Simulation summary

6-cation-layer rutile (P42/mnm) SnO2(110) slab in vacuum, bare 2×1 supercell of 43 Å² with 1 Ti substituting for Sn, dopants in cation layer 2 from the surface by r²SCAN+rVV10 (remark: this method missed its lab check) -> segregation energy from the film's middle (negative if favorable) -0.085 eV per Ti